Calculated properties

Q: What does RPBE on rescaled rev-vdW-DF2 geometries give for interstitial oxygen just below the Ni/Si-terminated (111) surface of NiSi (axes b < a < c, 1.3 O atoms/nm², most stable site up to 2.15 Å deep) (remark: the same calculation in rev-vdW-DF2 missed its lab check on pure metals; a host atom moved far off its site; metastable, as a structure with a displaced host atom lies over 1 eV lower)?
A: The absorption energy (O referenced to gas-phase H2O − H2, negative = exothermic) is 2.54 eV and the energy relative to the O adatom is 3.54 eV.

Task: estimate the rev-vdW-DF2 result for H at a subsurface interstitial site of W(110) (1.8 H atoms/nm², lowest-energy site within 2.15 Å below the surface) (remark: this method missed its lab check on pure metals).
Answer: E_abs(H) vs. ½ H2(g) (exothermic if < 0) 1.01 eV and energy relative to the H adatom 1.73 eV

Q: What does rev-vdW-DF2 give for H at a subsurface interstitial site of Rh(110) (1.6 H atoms/nm², lowest-energy site within 2.15 Å below the surface) (remark: this method missed its lab check on pure metals)?
A: The E_abs(H) vs. ½ H2(g) (exothermic if < 0) is 0.30 eV and the energy relative to the H adatom is 0.71 eV.

Q: What does RPBE on rescaled rev-vdW-DF2 geometries give for O at a subsurface interstitial site of Ru(10-10) (1.4 O atoms/nm², lowest-energy site 2.15–4.3 Å below the surface) (remark: the same calculation in rev-vdW-DF2 missed its lab check on pure metals)?
A: The absorption energy (O referenced to gas-phase H2O − H2, negative = exothermic) is 4.00 eV and the energy relative to the O adatom is 4.07 eV.

Task: estimate the BEEF-vdW on rescaled rev-vdW-DF2 geometries result for subsurface interstitial O under the Al-terminated Al3Ta(110) surface (1.4 O atoms/nm², most stable site up to 2.15 Å deep) (remark: the same calculation in rev-vdW-DF2 missed its lab check on pure metals).
Answer: absorption energy (O referenced to gas-phase H2O − H2, negative = exothermic) 0.61 eV and energy relative to the O adatom 2.15 eV

Task: estimate the rev-vdW-DF2 result for H at a subsurface interstitial site of Ir(100) (1.7 H atoms/nm², lowest-energy site within 2.15 Å below the surface) (remark: this method missed its lab check on pure metals; the real surface reconstructs, unlike this one).
Answer: E_abs(H) vs. ½ H2(g) (exothermic if < 0) 1.10 eV

Q: What does RPBE on rescaled rev-vdW-DF2 geometries give for interstitial nitrogen just below the Al/Sc-terminated (111) surface of Al3Sc (1.1 N atoms/nm², lowest-energy site within 2.15 Å below the surface) (remark: the same calculation in rev-vdW-DF2 missed its lab check on pure metals)?
A: The E_abs = E(host + N) − E(host) − [E(NH3, gas) − 3/2 E(H2, gas)] is 0.11 eV and the energy relative to the N adatom is 0.14 eV.

Task: estimate the RPBE on rescaled rev-vdW-DF2 geometries result for subsurface oxygen occupying an interstitial position in Si-terminated C54-type TiSi2(111) (axes a < b < c, 1.5 O atoms/nm², most stable site up to 2.15 Å deep) (remark: the same calculation in rev-vdW-DF2 missed its lab check on pure metals; the clean surface is partly reconstructed).
Answer: absorption energy (O referenced to gas-phase H2O − H2, negative = exothermic) 1.16 eV and energy relative to the O adatom 1.98 eV

Q: What does RPBE on rescaled rev-vdW-DF2 geometries give for N at a subsurface interstitial site of Mo(111) (1.9 N atoms/nm², lowest-energy site within 2.15 Å below the surface) (remark: the same calculation in rev-vdW-DF2 missed its lab check on pure metals)?
A: The E_abs = E(host + N) − E(host) − [E(NH3, gas) − 3/2 E(H2, gas)] is 1.49 eV and the energy relative to the N adatom is 1.77 eV.

Task: estimate the BEEF-vdW on rescaled rev-vdW-DF2 geometries result for subsurface interstitial O under the Cu(100) surface (1.7 O atoms/nm², most stable site 2.15 to 4.3 Å deep) (remark: the same calculation in rev-vdW-DF2 missed its lab check on pure metals).
Answer: absorption energy (O referenced to gas-phase H2O − H2, negative = exothermic) 2.33 eV and energy relative to the O adatom 1.87 eV

Q: What does RPBE on rescaled rev-vdW-DF2 geometries give for interstitial H in the subsurface of Al-terminated RuAl(100) (1.4 H atoms/nm², lowest-energy site within 2.15 Å below the surface) (remark: the same calculation in rev-vdW-DF2 missed its lab check on pure metals; has an imaginary mode, so a lower structure may lie near)?
A: The E_abs(H) vs. ½ H2(g) (exothermic if < 0) is 0.57 eV and the energy relative to the H adatom is 0.73 eV.